r²SCAN+rVV10 predicts that C24H38N8O8 (P-1) has an electron density of states mass of 9.2 m_e, an effective density of conduction states at 300 K of 7e+20 per cm³, a distance to the next conduction band of 1.02 eV, a hole mass of 13 m_e, a hole density of states mass of 8.2 m_e and an effective density of valence states at 300 K of 5.9e+20 per cm³.
r2SCAN predicts that N₆Na₃NpZr₂ (C2/m) has an electron density of states mass of 10 m_e, an effective density of conduction states at 300 K of 8.3e+20 per cm³, a distance to the next conduction band of 0.44 eV, a hole mass of 2.3 m_e, a hole density of states mass of 3.2 m_e and an effective density of valence states at 300 K of 1.5e+20 per cm³.
r²SCAN+rVV10 predicts that BaBr₆CaNa₂ (R3) has an electron density of states mass of 0.37 m_e, an effective density of conduction states at 300 K of 5.6e+18 per cm³, a distance to the next conduction band of 0.88 eV, a hole mass of 6.1 m_e, a hole density of states mass of 5.8 m_e and an effective density of valence states at 300 K of 3.5e+20 per cm³.
r2SCAN predicts that As₂ClO₁₀Tm₅ (C2/m) has an electron density of states mass of 1.8 m_e, an effective density of conduction states at 300 K of 6.1e+19 per cm³, a distance to the next conduction band of 0.52 eV, a hole mass of 3.6 m_e, a hole density of states mass of 7.0 m_e and an effective density of valence states at 300 K of 4.7e+20 per cm³.